In4PAs2Sb in P1, Cu_i (q = 0) defect, relative to the pure elements, supercell of 32 atoms by PET-OMat-S (machine-learned potential) → formation energy E_f 0.87 eV
Ba2SnGeO6 in P21 by SevenNet-0+D3(BJ) (machine-learned potential) → E_f -2.30 eV per atom